Calculations on Mo on Ga's site in wurtzite GaN (P63mc) (charge +3, atom: N with 1 Mo at 1.87 Å and 3 Ga at 2.08 Å, 1.9 Å from the defect) with r²SCAN ΔSCF (remark: such values missed their lab check) yield an initial-state component of the nitrogen 1s XPS chemical shift, referenced to the defect-free host of 2.38 eV.